First-principles data

Q: What does r²SCAN on r²SCAN+rVV10 geometries give for a free-standing (0001) film of 6 cation layers cut from hexagonal (P-3m1) La2O3 (indexed on a 3.9 × 3.9 × 6.1 Å cell, 2×2 cell, bare, doped with 1 Lu for La per 53 Å² cell, dopants in the second cation layer) (remark: not checked against measurements)?
A: The solution energy (taking up bixbyite Lu2O3 and giving off hexagonal La2O3) is 0.583 eV per Lu and the doping-induced change in the vacuum level difference (dopant-side surface minus opposite surface) is 0.06 eV.